First-principles data

compound	symmetry	case	functional	volume [Å³/atom]
Zr2N2Te	P63/mmc	+1% biaxial strain in the (0001) plane	hybrid DFT (HSE06)	17
AlB3N4	P-4m2, No. 115	+1.2% biaxial strain in the (001) plane	CHGNet 0.3.0 (machine-learned potential)	7